Simulation summary

At the optB86b-vdW level, Na2InBiBr6 in R3 shows a calculated band gap of 2.33 eV.
At the r2SCAN meta-GGA level, CaAl2As2 in R-3m shows a hole mass (harmonic mean over directions) of 0.196 m_e.
Measurements on Kr (solid, Fm-3m) at ambient pressure find a band gap of 11.7 eV (from Wannier series limit, n=2 and 3 lines, optical exciton series). According to r²SCAN+D3(BJ), Kr (krypton) in P6_3/mmc (P = 4 GPa) has a calculated band gap of 8.46 eV.
At the HSE06 hybrid DFT level, KAuC2N2 in R-3m shows a calculated band gap of 4.76 eV.